First-principles data

When Zn(C2H5)2 adsorbed on Rh(111) precovered with 5.0 C2H5 per nm² (1.01 nm² cell) is calculated with rev-vdW-DF2 (remark: an adsorbed state may be short-lived; only a state on top of the layer, and a chemisorbed one may have been missed), the length of the Zn–C bond in the adsorbed state is 1.95 Å and the longest intra-adsorbate C-C bond length is 1.54 Å.